{"formula": "Ag₃In", "sg": "Pm3̄m, cubic", "case": "same cell size and shape as Cd₃In", "xc": "PBEsol", "remark": "doubtful", "mean Fermi velocity [10⁵ m/s]": 11.05}
{"formula": "Sn₄SSe₃", "sg": "Cc, monoclinic", "xc": "rVV10", "remark": "doubtful: the k-mesh, or the interpolation on it, may be too coarse", "volume [Å³/atom]": 27.8}
{"formula": "W₂S₃Se", "sg": "P3m1, trigonal", "xc": "rev-vdW-DF2", "volume [Å³/atom]": 18.6}
{"formula": "ZrSiO4", "sg": "P2", "xc": "r2SCAN", "lowest optical phonon at the zone centre (negative if imaginary) [cm⁻¹]": 51.30, "mean electronic relative permittivity": 2.878, "long-wavelength refractive index (mean over directions)": 1.697, "measured": "ZrSiO4 (phase not stated): electronic permittivity = 3.8 (from refractive index squared); ZrSiO4 (zircon, I41/amd): refractive index = 1.926 (at 589 nm, natural mineral)"}